[r2SCAN meta-GGA] Ag4InP10 in R3m, (0001) surface, ending in Ag over 3 P: electron work function = 5.5 eV
[r2SCAN with HSE06 band edges] Cd3O2S in Cc, interstitial O: zero-phonon line (ZPL) for hole capture at q = 0 = 0.67 eV, dFC (hole capture, initial charge state 0) = 0.38 eV, mean energy of the phonons coupled to hole capture by a centre of charge 0 = 34 meV, ΔEb (classical, nonradiative hole capture, q = 0) = 0.06 eV
[r2SCAN with HSE06 band edges] orthorhombic ordered Cd0.5Zn0.5S in Pna21, Cd vacancy (V_Cd) (remark: further charges may be stable): (-1/-2) level relative to the valence band maximum = 1.20 eV, (-1/-2) level's depth below the conduction band minimum = 1.49 eV
[HSE06 hybrid DFT] zinc-blende ZnS in F-43m, interstitial H next to interstitial H: total magnetisation (charge state +2) = 0 Bohr magnetons, total magnetisation (charge state 0) = 0 Bohr magnetons
[r2SCAN meta-GGA] orthorhombic intermetallic Ta3WIr4 (010) in Pmmm, top layer TaWIr2, then Ta2Ir2: electron work function = 4.7 eV
[HSE06 hybrid DFT] Ba0.1Ca0.9MoO4 in I41/a, randomly mixed alloy: energy of the lowest conduction band near the k-point (0.38, 0.36, 1) above the valence-band top = 5.23 eV
[r2SCAN with HSE06 band edges] orthorhombic strontium lutetium copper sulfide SrLuCuS3 in Cmcm, Cu vacancy (V_Cu), at the allowed chemical potentials that minimize its formation energy: ΔEf(q = +1) with the Fermi energy at the VBM = 0.96 eV, ΔEf(q = 0) with the Fermi energy at the VBM = 0.92 eV, ΔEf(q = -1) with the Fermi energy at the VBM = 0.97 eV
[r2SCAN meta-GGA] tetragonal Sc5SiTe4 (100) in I4/m, top layer half a plane of ScTe, then ScSi: electron work function = 3.5 eV
[r2SCAN meta-GGA] La5Si3N9 in Cmce, (111) surface, ending in N over N (out of SiN), Si, half a plane of N, Si (out of SiN), LaN, N, N and La: calculated electronic band gap of the surface = 1.25 eV
[HSE06 hybrid DFT] ZnCdTe (37.5% Zn) in P63mc, randomly mixed alloy: calculated electronic band gap = 1.8 eV
[HSE06 hybrid DFT] quartz (O2Si) in P3221, Al–K complex (Al_Si–K_i) (remark: the host may rearrange around Al_Si–K_i(-2); some electrons of Al_Si–K_i(-2) may be the host's own; the host may rearrange around K_i(-1)): binding energy Eb for EF at the CBM (energy released on pairing) = 0.01 eV
[r2SCAN meta-GGA] orthorhombic sodium platinum selenide Na2PtSe2 (010) in Cmc21, top layer Se, then Na: surface energy σ = 0.6 J/m2
[r2SCAN with HSE06 band edges] orthorhombic BO2SeY in Cmc21, Cr substitutional on Y (Cr_Y), at the allowed chemical potentials that minimize its formation energy (remark: further charges may be stable): ΔEf(q = +3) with the Fermi energy at the VBM = 2.68 eV, ΔEf(q = +2) with the Fermi energy at the VBM = 2.17 eV, ΔEf(q = +1) with the Fermi energy at the VBM = 2.16 eV, ΔEf(q = 0) with the Fermi energy at the VBM = 1.91 eV, ΔEf(q = -1) with the Fermi energy at the VBM = 3.63 eV, ΔEf(q = -2) with the Fermi energy at the VBM = 6.84 eV
[HSE06 hybrid DFT] monoclinic titanium tin oxide TiSn9O20 (10-1) in C2/m, top layer 5 O, then TiSn9O10, from the bulk band edges: conduction band minimum below the vacuum level = 5.6 eV
[r2SCAN meta-GGA] orthorhombic strontium rhodium boride Sr5Rh14B10 (115) in Fmmm, top layer Sr, then 3 B: electron work function = 3.1 eV
[PBE0] baddeleyite (O2Zr), Ge–Ti complex (Ge_Zr–Ti_Zr) (remark: the host may rearrange around Ge_Zr–Ti_Zr(+2)): binding energy Eb for Ge_Zr⁺¹ + Ti_Zr⁺¹ → (Ge_Zr–Ti_Zr)⁺² (energy released on pairing) = 0.32 eV